formula & symmetry & method & result \\
\hline
ordered TaSe$_{0.25}$S$_{2.75}$ & Pm & r2SCAN+D3(BJ) & formation energy referenced to the P21/m phases of TaSe$_3$ and TaS$_3$ -11.25 meV atom⁻¹ \\
Fe$_3$Pt$_4$Ni$_2$ & C2/m & r2SCAN & average volume per atom 13.4 A^3/atom \\